First-principles data

| Compound | Symmetry | Case | Functional | Remark | Result |
|---|---|---|---|---|---|
| In-for-Ta substitution in amorphous TaB₂ | - | mean over sites | r2SCAN | not checked against measurements; a learned potential made the glass | formation energy of the substitutional atom, bulk In and Ta references 3.99 eV |
| monoclinic hafnia | - | complex formed by a N substitutional on O and an O vacancy defect, on the O site with 4 Hf neighbours at a mean 2.20 Å and the O site with 3 Hf neighbours at a mean 2.08 Å, net spin 0 μB at charge +1 and 1 μB at charge 0 | HISS | the host also self-traps holes; such values missed their lab check | emission bandwidth at 0 K for hole capture by a center of charge 0 0.52 eV |
| magnesium oxide | - | Os substitutional on Mg, net spin 2 μB at charge +2 and 1 μB at charge +1 | HSE06 | the carrier changes its orbital on the way; such barriers missed their lab check, and real ones can be far lower | Marcus barrier height for electron trapping at the defect with charge +2 1.76 eV; non-radiative hole-capture barrier by Marcus theory, starting from charge state +1 0.38 eV |
| gallium nitride | - | complex formed by a Cd substitutional on Ga and a Mn substitutional on Ga, charge 0, spin 3/2, about Cs symmetry, nucleus: Ga with 4 N at 1.93 to 1.96 Å, 3.21 Å from the atom with the most spin, mean of 2 alike | PBEsol on HSE06 geometries | the isotropic part lacks core polarization | ⁶⁹Ga isotropic hyperfine coupling 36.7 MHz; ⁶⁹Ga anisotropic hyperfine parameter b (A∥ = a + 2b) 2.51 MHz |
| cubic ordered Mg₀.₁₂₅Zn₀.₈₇₅Se | F4̄3m, no. 216 | Pb substitutional on Mg, an ordered alloy | HSE06 | - | distance between Pb and its nearest neighbor Se in the +2 charge state 2.63 Å; off-center distance of the Pb dopant, charge state +2 0.03 Å; distance between Pb and its nearest neighbor Se in the +1 charge state 2.73 Å; off-center distance of the Pb dopant, charge state +1 0.03 Å; distance between Pb and its nearest neighbor Se in the 0 charge state 2.82 Å; off-center distance of the Pb dopant, charge state 0 0.23 Å |
| 4H-silicon carbide | P6₃mc, no. 186 | complex formed by a Ge substitutional on Si and a C vacancy defect, 4H polytype, charge 0, on the C site with 4 Si at 1.89 Å and the Si site with 4 C at 1.89 to 1.90 Å, atom: Ge with 3 C at 1.96 to 2.10 Å, part of the defect | r2SCAN | the vacancy's electrons may be shared out unevenly | QTAIM atomic charge of Ge in the ground state 0.94 e |
| hafnon (hafnium silicate) | - | complex formed by a N substitutional on O and a P substitutional on Si, charge +1, spin 1/2, about Cs symmetry, nucleus: Si with 4 O at 1.62 to 1.63 Å, 4.05 Å from the atom with the most spin | HSE06 | the isotropic part lacks core polarization | isotropic hyperfine interaction with the ²⁹Si nucleus 1.05 MHz; b(²⁹Si) (A∥ = a + 2b) -0.19 MHz |
| reaction MoCp(CO)2(NO)* + O* → Mo(CO)2(NO)* + cyclo[CH(O)CHCHCHCH]* on Mo(110) precovered with 4.6 O per nm² | - | 1.75 nm² cell | harmonic transition-state theory on RPBE//rev-vdW-DF2 | only an estimate, as no saddle converged; may be too fast, as any rise to the separated fragments isn't counted; further bonds break past the saddle | log10 k_fwd (s⁻¹ per site, unit coverages) at 200 °C -36.4; log10 k_fwd (s⁻¹ per site, unit coverages) at 300 °C -27.6; log10 k_fwd (s⁻¹ per site, unit coverages) at 400 °C -21.4 |
| zincblende boron nitride | - | B-on-N antisite, charge +4 | r2SCAN | such values missed their lab check, which had only other elements | initial-state B 1s core-level binding energy shift relative to the pristine crystal for an atom 0.7 Å from the defect center 4.77 eV; average change in boron 1s binding energy from its perfect-crystal value for 3 atoms 1.7 Å from the defect center (initial-state approximation) 3.26 eV; initial-state ΔEB(B 1s), defective minus perfect crystal, for a single atom 2.5 Å from the defect centre (lower signed value of 2 site types there) 2.87 eV; initial-state B 1s core-level binding energy shift relative to the pristine crystal, averaged over 3 atoms at 2.5 Å from the defect center (higher value of 2 inequivalent site types at that distance) 3.17 eV |
| the reaction SiH2Cl2* → SiH2Cl* + Cl* on Co/Si-terminated CoSi(100) precovered with 4.3 PF3 per nm² | - | 1.17 nm² cell | harmonic transition-state theory on RPBE//rev-vdW-DF2 | the barrier may be too low, as DFT didn't follow the whole path | log10 of the reverse reaction rate per site in s⁻¹ at unit coverages and 300 °C 1.4; log10 of the reactive sticking coefficient at 300 °C, neglecting site blocking by the layer -19.1 |
| amorphous In-Ga-Zn oxide (In:Ga:Zn = 2:3:1) | - | O atom (neighbours Ga at 1.86 Å (which has 4 O), Ga at 2.06 Å (6 O), In at 2.20 Å (5 O), In at 2.23 Å (5 O)), defect-free, quenched sample 4 | HSE06 ΔSCF on r2SCAN geometries | not checked against measurements; a learned potential made the glass | O 1s core-level binding energy shift relative to the O average in the defect-free film 0.60 eV |
| bare Pt(111) surface | - | C atom (in C12H9Co2O6; bonded to 3 H and C; one of 3 alike) of reacted dicobalt hexacarbonyl tert-butylacetylene (split into C12H9Co2O6 (on Pt) and H (on Pt)), coverage 0.94 per nm² | PBEsol ΔSCF on r2SCAN+rVV10 geometries | its lab check passed, but had no case like this; other products may be lower; a charge-transfer final state, so the main line may lie higher | C 1s binding energy (referenced to the Fermi level, calibrated to one measured line) 283.68 eV |